DFT results

Compound & Symmetry & Case & Method & Remark & ¹¹⁵In isotropic hyperfine constant [MHz] & ¹¹⁵In dipolar hyperfine coupling T (A∥ = A$_{iso}$ + 2T) [MHz] \\
\hline
bixbyite In$_2$O$_3$ & - & Co$_{\mathrm{In}}$ center, charge +1, spin 1/2, on the In site with 6 O at a mean 2.18 Å, about S6 symmetry, nucleus: In with 6 O at 2.12 to 2.27 Å, 3.3 Å from the atom with the most spin, mean of 6 alike & r2SCAN on HSE06 geometries & the isotropic part lacks core polarization & 3.74 & 1.61 \\
InGaZnO$_4$ & P2/m, #10 & Vac$_{\mathrm{In}}$ center, Ga and Zn ordered in rows, charge -1, spin 1, on the In site with 6 O at a mean 2.19 Å, about C2h symmetry, nucleus: In with 6 O at 2.12 to 2.28 Å, 3.98 Å from the atom with the most spin, mean of 2 alike & r2SCAN on HSE06 geometries & this charge is never the stable one; the isotropic part lacks core polarization & -8.38 & -0.10 \\